Relaxed structures from a DFT study of a neutral Sc atom on Al's site in clean AlN(0001)-2×2 with Al adatoms

They can include metastable forms and reference structures, such as a clean host or a free molecule. Learned potentials proposed many of the starting structures, and made any amorphous part.

A slab (Al62B3F9H9N60Sc), relaxed in r2SCAN+rVV10 with the first 45 atoms held:
144
Lattice="10.7519 0 0 -5.3759 9.3114 0 0 0 27.5" pbc="T T F"
F 0.502 0.077 6
F 2.504 1.078 6
F 7.746 1.948 6
F 5.878 3.181 6
F 7.88 4.182 6
F 2.37 5.052 6
F 0.502 6.285 6
F 2.504 7.286 6
F -3.006 8.156 6
B 1.792 0 6.457
B 7.168 3.104 6.457
B 1.792 6.208 6.457
H 7.168 0 6.987
H -0.896 1.552 6.987
H 4.48 1.552 6.987
H 1.792 3.104 6.987
H -0.896 4.656 6.987
H 4.48 4.656 6.987
H -3.584 6.208 6.987
H -0.896 7.76 6.987
H 4.48 7.76 6.987
N 1.792 0 7.997
N 7.168 0 7.997
N -0.896 1.552 7.997
N 4.48 1.552 7.997
N 1.792 3.104 7.997
N 7.168 3.104 7.997
N -0.896 4.656 7.997
N 4.48 4.656 7.997
N -3.584 6.208 7.997
N 1.792 6.208 7.997
N -0.896 7.76 7.997
N 4.48 7.76 7.997
Al 3.584 0 8.585
Al 8.96 0 8.585
Al 0.896 1.552 8.585
Al 6.272 1.552 8.585
Al -1.792 3.104 8.585
Al 3.584 3.104 8.585
Al 0.896 4.656 8.585
Al 6.272 4.656 8.585
Al -1.792 6.208 8.585
Al 3.584 6.208 8.585
Al -4.48 7.76 8.585
Al 0.896 7.76 8.585
N 3.591 -0.001 10.471
N 8.96 0 10.465
N 6.269 1.545 10.471
N 0.892 1.559 10.468
N -1.784 3.104 10.472
N 3.584 3.105 10.465
N 0.892 4.649 10.472
N 6.268 4.663 10.468
N -1.792 6.207 10.465
N 3.591 6.208 10.472
N 0.892 7.766 10.468
N 6.268 7.752 10.472
Al 1.79 0.002 11.074
Al -0.893 1.554 11.094
Al 4.481 1.55 11.092
Al 1.788 3.102 11.093
Al 7.167 3.106 11.074
Al -0.895 4.654 11.095
Al 4.483 4.658 11.093
Al 1.791 6.209 11.075
Al 7.165 6.206 11.095
Al -0.893 7.761 11.093
Al 4.481 7.758 11.095
Al 1.789 9.309 11.093
N 1.789 0.004 12.962
N -0.893 1.551 12.974
N 4.479 1.553 12.968
N 1.79 3.1 12.972
N 7.166 3.109 12.961
N -0.897 4.657 12.974
N 4.484 4.656 12.972
N 1.79 6.211 12.964
N 7.167 6.204 12.974
N -0.892 7.757 12.972
N 4.479 7.761 12.974
N 1.792 9.307 12.972
Al 8.958 0.002 13.586
Al 0.897 1.55 13.6
Al 6.275 1.554 13.575
Al 3.583 3.106 13.58
Al 8.956 3.102 13.581
Al 0.899 4.657 13.581
Al 6.273 4.654 13.6
Al -1.793 6.21 13.586
Al 3.581 6.205 13.581
Al -4.477 7.762 13.581
Al 0.897 7.758 13.6
Al -1.795 9.309 13.575
N 6.279 1.553 15.448
N -1.796 9.306 15.448
N 8.957 0.005 15.461
N 0.897 1.552 15.501
N 3.581 3.11 15.451
N 8.956 3.099 15.459
N 0.902 4.656 15.458
N 6.272 4.655 15.501
N -1.795 6.213 15.462
N 3.58 6.203 15.459
N -4.474 7.76 15.459
N 0.896 7.76 15.501
Al 7.173 0.019 16.09
Al 4.48 1.552 16.056
Al 9.839 1.552 16.09
Al 1.805 3.118 16.09
Al 7.173 3.085 16.091
Al -0.896 4.656 16.064
Al 4.461 4.651 16.09
Al -3.576 6.222 16.09
Al 1.8 6.193 16.091
Al -0.915 7.765 16.09
Al 4.48 7.759 16.064
Al -3.57 9.297 16.091
N 4.48 1.552 17.881
N -0.896 4.656 17.903
N 4.48 7.759 17.903
N 7.17 0.017 17.989
N 9.842 1.552 17.995
N 1.805 3.114 17.989
N 7.17 3.087 17.99
N 4.464 4.65 17.989
N -3.577 6.22 17.995
N 1.799 6.195 17.995
N -0.912 7.766 17.989
N -3.571 9.301 17.989
Al 0.901 1.552 18.422
Al 6.269 4.651 18.423
Al 0.893 7.764 18.423
Al 3.617 0.057 18.694
Al 6.206 1.552 18.694
Al 3.617 3.047 18.693
Al -1.789 3.124 18.652
Al 0.877 4.648 18.653
Al -1.776 6.195 18.652
Al 3.6 6.22 18.653
Al 6.253 7.768 18.652
Al 3.586 9.291 18.651
Al -0.896 4.656 20.469
Al 4.479 7.76 20.469
Sc 4.479 1.552 20.932

A slab (Al62B3F9H9N60Sc), relaxed in r2SCAN+rVV10 with the first 45 atoms held:
144
Lattice="10.7519 0 0 -5.3759 9.3114 0 0 0 27.5" pbc="T T F"
F 0.502 0.077 6
F 2.504 1.078 6
F 7.746 1.948 6
F 5.878 3.181 6
F 7.88 4.182 6
F 2.37 5.052 6
F 0.502 6.285 6
F 2.504 7.286 6
F -3.006 8.156 6
B 1.792 0 6.457
B 7.168 3.104 6.457
B 1.792 6.208 6.457
H 7.168 0 6.987
H -0.896 1.552 6.987
H 4.48 1.552 6.987
H 1.792 3.104 6.987
H -0.896 4.656 6.987
H 4.48 4.656 6.987
H -3.584 6.208 6.987
H -0.896 7.76 6.987
H 4.48 7.76 6.987
N 1.792 0 7.997
N 7.168 0 7.997
N -0.896 1.552 7.997
N 4.48 1.552 7.997
N 1.792 3.104 7.997
N 7.168 3.104 7.997
N -0.896 4.656 7.997
N 4.48 4.656 7.997
N -3.584 6.208 7.997
N 1.792 6.208 7.997
N -0.896 7.76 7.997
N 4.48 7.76 7.997
Al 3.584 0 8.585
Al 8.96 0 8.585
Al 0.896 1.552 8.585
Al 6.272 1.552 8.585
Al -1.792 3.104 8.585
Al 3.584 3.104 8.585
Al 0.896 4.656 8.585
Al 6.272 4.656 8.585
Al -1.792 6.208 8.585
Al 3.584 6.208 8.585
Al -4.48 7.76 8.585
Al 0.896 7.76 8.585
N 3.591 0.002 10.471
N 8.961 0 10.465
N 6.267 1.546 10.471
N 0.894 1.561 10.47
N -1.785 3.104 10.471
N 3.583 3.105 10.467
N 0.894 4.647 10.471
N 6.265 4.662 10.469
N -1.792 6.207 10.465
N 3.592 6.205 10.471
N 0.893 7.765 10.468
N 6.269 7.753 10.471
Al 1.791 0.003 11.074
Al 7.164 -0.001 11.089
Al -0.891 1.554 11.091
Al 4.479 1.553 11.096
Al 1.791 3.103 11.101
Al 7.166 3.106 11.074
Al -0.891 4.653 11.093
Al 4.481 4.656 11.101
Al 1.793 6.207 11.074
Al 7.164 6.205 11.091
Al -0.894 7.762 11.089
Al 4.48 7.754 11.093
N 1.789 0.006 12.962
N 7.167 -0.001 12.965
N -0.89 1.552 12.969
N 4.477 1.558 12.977
N 1.795 3.102 12.984
N 7.164 3.109 12.962
N -0.89 4.655 12.971
N 4.48 4.653 12.985
N 1.792 6.207 12.959
N 7.165 6.202 12.968
N -0.895 7.76 12.965
N 4.478 7.754 12.971
Al 3.582 0 13.578
Al 8.96 0 13.569
Al 0.898 1.552 13.603
Al 6.273 1.554 13.578
Al 3.583 3.106 13.609
Al 8.957 3.102 13.572
Al 0.904 4.661 13.595
Al 6.271 4.654 13.603
Al -1.792 6.207 13.569
Al 3.575 6.203 13.595
Al -4.477 7.761 13.572
Al 0.898 7.755 13.583
N 8.963 0.001 15.436
N 8.953 3.099 15.448
N -1.794 6.206 15.435
N -4.472 7.763 15.448
N 0.895 1.553 15.505
N 6.276 1.552 15.454
N 3.581 3.109 15.498
N 0.908 4.665 15.478
N 6.272 4.658 15.505
N 3.57 6.202 15.478
N 0.897 7.759 15.466
N -1.794 9.308 15.454
Al 4.485 1.544 16.08
Al 9.828 1.549 16.072
Al 1.791 3.121 16.121
Al 7.175 3.087 16.083
Al -0.899 4.655 16.053
Al 4.466 4.665 16.121
Al -3.567 6.23 16.071
Al 1.783 6.223 16.133
Al -0.9 7.749 16.063
Al 4.482 7.762 16.053
Al -3.573 9.297 16.082
Al 1.803 9.309 16.064
N 7.207 0.009 17.932
N 4.51 1.501 17.932
N -0.917 4.651 17.888
N -0.923 7.73 17.932
N 4.494 7.775 17.888
N 9.808 1.546 17.97
N 1.709 3.106 18.022
N 7.171 3.092 17.99
N 4.52 4.729 18.022
N -3.555 6.246 17.969
N 1.765 6.255 18.042
N -3.575 9.303 17.99
Al 0.841 1.525 18.415
Al 6.323 4.69 18.416
Al 6.291 1.51 18.618
Al -1.781 3.123 18.649
Al -1.768 6.192 18.628
Al 6.251 7.76 18.649
Al 0.834 7.866 18.621
Al -1.765 9.274 18.618
Al 3.586 9.282 18.628
Al 0.832 4.699 18.661
Al 3.578 6.285 18.661
Sc 3.598 3.08 18.902
Al -0.946 4.659 20.48
Al 4.502 7.803 20.48
Al 4.759 1.069 20.578

A slab (Al62B3F9H9N60Sc), relaxed in r2SCAN+rVV10 with the first 45 atoms held:
144
Lattice="10.7519 0 0 -5.3759 9.3114 0 0 0 27.5" pbc="T T F"
F 0.502 0.077 6
F 2.504 1.078 6
F 7.746 1.948 6
F 5.878 3.181 6
F 7.88 4.182 6
F 2.37 5.052 6
F 0.502 6.285 6
F 2.504 7.286 6
F -3.006 8.156 6
B 1.792 0 6.457
B 7.168 3.104 6.457
B 1.792 6.208 6.457
H 7.168 0 6.987
H -0.896 1.552 6.987
H 4.48 1.552 6.987
H 1.792 3.104 6.987
H -0.896 4.656 6.987
H 4.48 4.656 6.987
H -3.584 6.208 6.987
H -0.896 7.76 6.987
H 4.48 7.76 6.987
N 1.792 0 7.997
N 7.168 0 7.997
N -0.896 1.552 7.997
N 4.48 1.552 7.997
N 1.792 3.104 7.997
N 7.168 3.104 7.997
N -0.896 4.656 7.997
N 4.48 4.656 7.997
N -3.584 6.208 7.997
N 1.792 6.208 7.997
N -0.896 7.76 7.997
N 4.48 7.76 7.997
Al 3.584 0 8.585
Al 8.96 0 8.585
Al 0.896 1.552 8.585
Al 6.272 1.552 8.585
Al -1.792 3.104 8.585
Al 3.584 3.104 8.585
Al 0.896 4.656 8.585
Al 6.272 4.656 8.585
Al -1.792 6.208 8.585
Al 3.584 6.208 8.585
Al -4.48 7.76 8.585
Al 0.896 7.76 8.585
N 3.592 0 10.471
N 8.959 0 10.465
N 6.268 1.545 10.473
N 0.892 1.558 10.467
N -1.785 3.104 10.471
N 3.584 3.104 10.465
N 0.892 4.65 10.471
N 6.268 4.662 10.469
N -1.792 6.208 10.466
N 3.592 6.208 10.472
N 0.892 7.766 10.469
N 6.268 7.752 10.471
Al 1.791 0.002 11.073
Al -0.893 1.554 11.092
Al 4.48 1.551 11.095
Al 1.789 3.102 11.092
Al 7.167 3.106 11.075
Al -0.895 4.653 11.094
Al 4.483 4.657 11.094
Al 1.791 6.209 11.074
Al 7.165 6.206 11.094
Al -0.893 7.761 11.094
Al 4.481 7.759 11.095
Al 1.789 9.309 11.094
N 1.79 0.003 12.958
N -0.893 1.551 12.968
N 4.477 1.553 12.974
N 1.792 3.101 12.968
N 7.166 3.108 12.963
N -0.896 4.656 12.974
N 4.483 4.655 12.974
N 1.79 6.211 12.963
N 7.167 6.204 12.974
N -0.892 7.759 12.973
N 4.48 7.762 12.974
N 1.791 9.308 12.974
Al 8.96 0.007 13.586
Al 0.897 1.55 13.597
Al 6.274 1.554 13.576
Al 3.578 3.107 13.586
Al 8.958 3.098 13.581
Al 0.902 4.654 13.581
Al 6.273 4.654 13.599
Al -1.793 6.209 13.581
Al 3.581 6.207 13.576
Al -4.474 7.765 13.581
Al 0.897 7.758 13.599
Al -1.799 9.308 13.581
N 8.957 0.01 15.46
N 0.896 1.552 15.483
N 6.277 1.553 15.454
N 3.578 3.111 15.461
N 8.956 3.095 15.458
N 0.906 4.654 15.458
N 6.272 4.655 15.502
N -1.794 6.211 15.457
N 3.581 6.204 15.454
N -4.47 7.762 15.458
N 0.896 7.759 15.502
N -1.799 9.304 15.458
Al 4.475 1.552 16.045
Al -0.893 4.651 16.045
Al 4.483 7.764 16.045
Al 1.789 0.005 16.116
Al 7.176 0.018 16.085
Al -0.89 1.553 16.115
Al 1.789 3.099 16.115
Al 7.176 3.086 16.086
Al 4.46 4.658 16.086
Al -3.573 6.224 16.086
Al 1.804 6.192 16.086
Al -0.916 7.758 16.086
N 4.473 1.552 17.882
N -0.892 4.649 17.881
N 4.484 7.766 17.881
N 7.152 0.016 17.996
N 9.793 1.552 17.987
N 7.152 3.088 17.997
N 1.823 3.159 17.987
N 4.474 4.678 17.996
N -3.562 6.202 17.996
N 1.814 6.214 17.997
N -0.902 7.738 17.996
N -3.552 9.257 17.987
Al 6.272 4.656 18.434
Al 0.896 7.76 18.435
Al 3.599 0.006 18.615
Al -1.794 3.119 18.615
Al 3.599 3.098 18.613
Al 0.884 4.666 18.615
Al 6.26 7.75 18.615
Al 3.582 9.296 18.614
Al 6.215 1.552 18.653
Al -1.763 6.158 18.652
Al 3.613 6.257 18.653
Sc 0.896 1.552 18.996
Al 4.4 1.552 20.454
Al -0.857 4.587 20.455
Al 4.519 7.829 20.454

A slab (Al62B3F9H9N60Sc), relaxed in r2SCAN+rVV10 with the first 45 atoms held:
144
Lattice="10.7519 0 0 -5.3759 9.3114 0 0 0 27.5" pbc="T T F"
F 0.502 0.077 6
F 2.504 1.078 6
F 7.746 1.948 6
F 5.878 3.181 6
F 7.88 4.182 6
F 2.37 5.052 6
F 0.502 6.285 6
F 2.504 7.286 6
F -3.006 8.156 6
B 1.792 0 6.457
B 7.168 3.104 6.457
B 1.792 6.208 6.457
H 7.168 0 6.987
H -0.896 1.552 6.987
H 4.48 1.552 6.987
H 1.792 3.104 6.987
H -0.896 4.656 6.987
H 4.48 4.656 6.987
H -3.584 6.208 6.987
H -0.896 7.76 6.987
H 4.48 7.76 6.987
N 1.792 0 7.997
N 7.168 0 7.997
N -0.896 1.552 7.997
N 4.48 1.552 7.997
N 1.792 3.104 7.997
N 7.168 3.104 7.997
N -0.896 4.656 7.997
N 4.48 4.656 7.997
N -3.584 6.208 7.997
N 1.792 6.208 7.997
N -0.896 7.76 7.997
N 4.48 7.76 7.997
Al 3.584 0 8.585
Al 8.96 0 8.585
Al 0.896 1.552 8.585
Al 6.272 1.552 8.585
Al -1.792 3.104 8.585
Al 3.584 3.104 8.585
Al 0.896 4.656 8.585
Al 6.272 4.656 8.585
Al -1.792 6.208 8.585
Al 3.584 6.208 8.585
Al -4.48 7.76 8.585
Al 0.896 7.76 8.585
N 3.593 0.003 10.479
N 8.961 0.001 10.463
N 6.266 1.545 10.479
N 0.89 1.559 10.465
N -1.783 3.103 10.469
N 3.585 3.102 10.472
N 0.892 4.65 10.469
N 6.269 4.664 10.465
N -1.793 6.207 10.463
N 3.59 6.209 10.469
N 0.893 7.765 10.465
N 6.268 7.751 10.47
Al 1.786 0.002 11.071
Al -0.893 1.554 11.095
Al 4.481 1.551 11.117
Al 1.784 3.102 11.09
Al 7.169 3.11 11.07
Al -0.895 4.654 11.092
Al 4.485 4.662 11.09
Al 1.791 6.209 11.075
Al 7.165 6.206 11.095
Al -0.891 7.757 11.09
Al 4.481 7.758 11.092
Al 1.791 9.306 11.09
N 1.777 0.002 12.954
N -0.893 1.551 12.975
N 4.479 1.553 13.023
N 1.778 3.102 12.965
N 7.173 3.118 12.954
N -0.897 4.657 12.968
N 4.488 4.667 12.965
N 1.79 6.212 12.964
N 7.167 6.204 12.975
N -0.888 7.747 12.964
N 4.479 7.761 12.968
N 1.799 9.298 12.964
Al 8.964 0 13.586
Al 0.898 1.55 13.603
Al 6.313 1.554 13.57
Al -1.789 3.104 13.581
Al 3.564 3.139 13.575
Al 0.894 4.661 13.581
Al 6.272 4.654 13.603
Al -1.794 6.204 13.586
Al 3.58 6.212 13.581
Al 0.896 7.759 13.603
Al 6.27 7.757 13.581
Al -1.814 9.277 13.57
N 6.439 1.553 15.424
N 3.501 3.248 15.428
N -1.876 9.167 15.424
N 0.906 1.552 15.511
N -1.765 3.106 15.458
N 6.267 4.647 15.51
N 0.881 4.679 15.458
N -1.804 6.183 15.461
N 3.571 6.232 15.458
N 6.257 7.737 15.458
N 0.891 7.768 15.51
N 3.611 9.31 15.461
Al 7.219 0.005 16.099
Sc 4.48 1.551 16.051
Al 9.846 1.553 16.093
Al 7.22 3.1 16.1
Al 1.769 3.151 16.1
Al -0.896 4.656 16.069
Al 4.451 4.699 16.1
Al -3.58 6.217 16.093
Al 1.797 6.199 16.094
Al -0.926 7.717 16.099
Al 4.48 7.759 16.069
Al -3.607 9.265 16.1
N -0.896 4.656 17.902
N 4.48 7.759 17.902
N 7.18 0.011 18.008
N 4.48 1.552 18.038
N 9.842 1.552 17.998
N 1.795 3.121 18.008
N 7.181 3.093 18.008
N 4.464 4.662 18.008
N -3.578 6.22 17.998
N 1.799 6.196 17.999
N -0.912 7.754 18.008
N -3.581 9.295 18.008
Al 0.894 1.552 18.443
Al 6.273 4.657 18.444
Al 0.896 7.759 18.444
Al 6.276 1.552 18.714
Al -1.769 3.131 18.675
Al 3.582 3.107 18.712
Al 0.861 4.663 18.676
Al -1.781 6.175 18.674
Al 3.595 6.241 18.676
Al 6.237 7.753 18.675
Al -1.794 9.309 18.714
Al 3.607 9.285 18.674
Al 4.479 1.553 20.504
Al -0.897 4.656 20.497
Al 4.48 7.761 20.497

A slab (Al62B3F9H9N60Sc), relaxed in r2SCAN+rVV10 with the first 45 atoms held:
144
Lattice="10.7519 0 0 -5.3759 9.3114 0 0 0 27.5" pbc="T T F"
F 0.502 0.077 6
F 2.504 1.078 6
F 7.746 1.948 6
F 5.878 3.181 6
F 7.88 4.182 6
F 2.37 5.052 6
F 0.502 6.285 6
F 2.504 7.286 6
F -3.006 8.156 6
B 1.792 0 6.457
B 7.168 3.104 6.457
B 1.792 6.208 6.457
H 7.168 0 6.987
H -0.896 1.552 6.987
H 4.48 1.552 6.987
H 1.792 3.104 6.987
H -0.896 4.656 6.987
H 4.48 4.656 6.987
H -3.584 6.208 6.987
H -0.896 7.76 6.987
H 4.48 7.76 6.987
N 1.792 0 7.997
N 7.168 0 7.997
N -0.896 1.552 7.997
N 4.48 1.552 7.997
N 1.792 3.104 7.997
N 7.168 3.104 7.997
N -0.896 4.656 7.997
N 4.48 4.656 7.997
N -3.584 6.208 7.997
N 1.792 6.208 7.997
N -0.896 7.76 7.997
N 4.48 7.76 7.997
Al 3.584 0 8.585
Al 8.96 0 8.585
Al 0.896 1.552 8.585
Al 6.272 1.552 8.585
Al -1.792 3.104 8.585
Al 3.584 3.104 8.585
Al 0.896 4.656 8.585
Al 6.272 4.656 8.585
Al -1.792 6.208 8.585
Al 3.584 6.208 8.585
Al -4.48 7.76 8.585
Al 0.896 7.76 8.585
N 8.96 -0.001 10.464
N 6.27 1.545 10.47
N 0.893 1.56 10.473
N -1.786 3.103 10.469
N 3.582 3.104 10.47
N 0.893 4.648 10.476
N 6.269 4.662 10.467
N -1.792 6.209 10.464
N 3.592 6.209 10.469
N 0.891 7.767 10.467
N 6.268 7.752 10.471
N -1.784 9.31 10.47
Al 1.792 -0.001 11.072
Al 4.483 1.547 11.091
Al -0.896 1.553 11.091
Al 1.789 3.102 11.109
Al 7.167 3.105 11.075
Al -0.899 4.654 11.091
Al 4.485 4.661 11.09
Al 1.793 6.213 11.071
Al 7.165 6.206 11.093
Al -0.893 7.761 11.095
Al 4.481 7.758 11.096
Al 1.789 9.309 11.093
N 4.485 1.545 12.966
N 9.852 1.55 12.967
N 1.792 3.102 13.005
N 7.165 3.107 12.965
N -0.906 4.658 12.966
N 4.489 4.663 12.965
N 1.794 6.221 12.954
N 7.166 6.204 12.97
N -0.893 7.758 12.975
N 4.479 7.76 12.977
N -3.583 9.308 12.957
N 1.791 9.307 12.971
Al 8.956 0.001 13.585
Al 0.886 1.531 13.594
Al 6.279 1.551 13.581
Al 3.609 3.107 13.576
Al 8.958 3.101 13.582
Al 0.887 4.68 13.57
Al 6.275 4.655 13.601
Al -1.797 6.212 13.586
Al 3.579 6.203 13.583
Al -4.477 7.758 13.581
Al 0.896 7.761 13.601
Al -1.796 9.31 13.582
N 3.715 3.111 15.43
N 0.837 4.774 15.426
N 3.575 0 15.464
N 0.835 1.446 15.475
N 6.302 1.545 15.459
N -1.788 3.097 15.464
N 6.295 4.66 15.503
N -1.814 6.23 15.462
N 3.575 6.193 15.468
N 6.272 7.74 15.458
N 0.889 7.781 15.503
N 3.567 9.301 15.46
Al 7.177 0.011 16.094
Al 4.515 1.542 16.067
Al 9.819 1.528 16.101
Al 7.182 3.088 16.093
Al -0.921 4.681 16.067
Al 4.501 4.663 16.103
Al -3.58 6.221 16.094
Al 1.788 6.229 16.104
Al -0.917 7.764 16.092
Al 4.477 7.754 16.058
Al -3.586 9.267 16.102
Sc 1.802 3.123 16.169
N 4.473 1.551 17.906
N -0.892 4.649 17.906
N 4.477 7.753 17.893
N 7.176 0.001 17.992
N 9.833 1.546 18.009
N 7.174 3.085 17.996
N 4.463 4.644 18.02
N -3.587 6.215 17.992
N 1.79 6.187 18.02
N -0.915 7.755 17.995
N -3.577 9.288 18.009
N 1.782 3.085 18.269
Al 6.279 4.648 18.464
Al 0.886 7.761 18.465
Al 0.864 1.496 18.564
Al 3.602 0.021 18.663
Al 6.251 1.539 18.66
Al -1.782 3.13 18.663
Al -1.792 6.183 18.659
Al 3.599 6.233 18.663
Al 6.238 7.747 18.659
Al 3.591 9.276 18.659
Al 3.631 3.062 18.765
Al 0.837 4.675 18.766
Al 4.552 1.482 20.514
Al -0.991 4.684 20.514
Al 4.488 7.773 20.484

A slab (Al62B3F9H9N60Sc), relaxed in r2SCAN+rVV10 with the first 45 atoms held:
144
Lattice="10.7519 0 0 -5.3759 9.3114 0 0 0 27.5" pbc="T T F"
F 0.502 0.077 6
F 2.504 1.078 6
F 7.746 1.948 6
F 5.878 3.181 6
F 7.88 4.182 6
F 2.37 5.052 6
F 0.502 6.285 6
F 2.504 7.286 6
F -3.006 8.156 6
B 1.792 0 6.457
B 7.168 3.104 6.457
B 1.792 6.208 6.457
H 7.168 0 6.987
H -0.896 1.552 6.987
H 4.48 1.552 6.987
H 1.792 3.104 6.987
H -0.896 4.656 6.987
H 4.48 4.656 6.987
H -3.584 6.208 6.987
H -0.896 7.76 6.987
H 4.48 7.76 6.987
N 1.792 0 7.997
N 7.168 0 7.997
N -0.896 1.552 7.997
N 4.48 1.552 7.997
N 1.792 3.104 7.997
N 7.168 3.104 7.997
N -0.896 4.656 7.997
N 4.48 4.656 7.997
N -3.584 6.208 7.997
N 1.792 6.208 7.997
N -0.896 7.76 7.997
N 4.48 7.76 7.997
Al 3.584 0 8.585
Al 8.96 0 8.585
Al 0.896 1.552 8.585
Al 6.272 1.552 8.585
Al -1.792 3.104 8.585
Al 3.584 3.104 8.585
Al 0.896 4.656 8.585
Al 6.272 4.656 8.585
Al -1.792 6.208 8.585
Al 3.584 6.208 8.585
Al -4.48 7.76 8.585
Al 0.896 7.76 8.585
N 8.96 0 10.464
N 0.884 1.549 10.462
N 6.281 1.543 10.465
N -1.784 3.104 10.475
N 3.584 3.104 10.499
N 0.885 4.658 10.465
N 6.28 4.665 10.462
N -1.792 6.208 10.464
N 3.588 6.219 10.465
N 0.892 7.766 10.472
N 6.268 7.753 10.475
N -1.788 9.3 10.465
Al 1.791 0.002 11.078
Al 4.499 1.519 11.079
Al 9.852 1.551 11.099
Al 1.753 3.102 11.078
Al 7.167 3.106 11.078
Al -0.901 4.656 11.099
Al 4.501 4.689 11.078
Al -3.582 6.21 11.099
Al 1.791 6.209 11.079
Al -0.891 7.754 11.099
Al 4.482 7.765 11.099
Al 1.794 9.305 11.099
N 4.556 1.42 12.935
N 1.636 3.1 12.935
N 4.561 4.788 12.935
N 1.794 0.012 12.972
N 9.831 1.544 12.98
N 7.156 3.108 12.972
N -0.925 4.664 12.981
N -3.565 6.226 12.979
N 1.794 6.203 12.973
N -0.883 7.731 12.98
N 4.488 7.788 12.981
N 1.811 9.286 12.98
Al 8.958 0.003 13.601
Al 0.856 1.54 13.61
Al 6.305 1.524 13.589
Sc 3.582 3.107 13.558
Al 8.949 3.101 13.589
Al 0.86 4.668 13.591
Al 6.302 4.684 13.61
Al -1.793 6.21 13.601
Al 3.591 6.245 13.591
Al -4.472 7.768 13.589
Al 0.901 7.751 13.61
Al -1.785 9.269 13.589
N 8.956 0.007 15.477
N 6.28 1.549 15.472
N 0.893 1.553 15.517
N 8.953 3.098 15.469
N 0.9 4.656 15.474
N 6.273 4.659 15.517
N -1.796 6.214 15.477
N 3.582 6.204 15.474
N -4.471 7.763 15.469
N 0.898 7.757 15.516
N -1.793 9.303 15.472
N 3.579 3.113 15.597
Al 7.177 0.011 16.112
Al 4.488 1.538 16.107
Al 9.836 1.554 16.111
Al 1.782 3.119 16.145
Al 7.173 3.09 16.109
Al -0.9 4.655 16.077
Al 4.472 4.672 16.145
Al -3.576 6.226 16.111
Al 1.801 6.191 16.112
Al -0.91 7.757 16.112
Al 4.483 7.763 16.077
Al -3.574 9.3 16.109
N 4.489 1.537 17.934
N -0.897 4.654 17.909
N 4.482 7.76 17.909
N 7.177 0.008 18.013
N 9.839 1.553 18.012
N 1.786 3.111 18.046
N 7.174 3.089 18.013
N 4.477 4.665 18.046
N -3.576 6.222 18.012
N 1.801 6.191 18.019
N -0.907 7.756 18.013
N -3.574 9.299 18.013
Al 0.889 1.541 18.483
Al 6.285 4.657 18.483
Al 0.897 7.757 18.469
Al 3.6 0.017 18.693
Al 6.25 1.546 18.693
Al -1.778 3.13 18.677
Al 3.602 3.073 18.677
Al 0.857 4.659 18.694
Al -1.778 6.18 18.676
Al 3.601 6.243 18.694
Al 6.242 7.76 18.677
Al 3.6 9.285 18.676
Al 4.483 1.548 20.507
Al -0.916 4.66 20.503
Al 4.487 7.779 20.503
